Calculated properties

Calculations on PtPdSi (space group F-43m) with PET-MAD-S 1.6 (machine-learned potential) yield a frequency of the lowest Γ-point optical mode (negative values denote imaginary frequencies) of 171.8 cm^-1. With PBEsol, we obtain for B3NP2 (space group Imm2) a compression modulus of 207 GPa. With MACE-MPA-0 (machine-learned potential), we obtain for GaAlN2 (space group Pmn21) a volume per atom of 11.2 Å3/atom. With MS2, we obtain for AlB2-type HfB2 (space group P6/mmm) (remark: doubtful: it includes the strain energy of another functional's geometry) a formation energy per atom of -1.02 eV atom⁻¹. Experiment gives it a formation enthalpy of -80 kcal/mol (298 K).